Computed values

Calculations on C3Sn3Ta4Zr2 (C2/c, #15) with r²SCAN yield a mean atomic volume of 16.3 A^3/atom. Calculations on Ge2Ni6Sc3 (Im-3m, #229) with r²SCAN yield a mean atomic volume of 14.0 A^3/atom.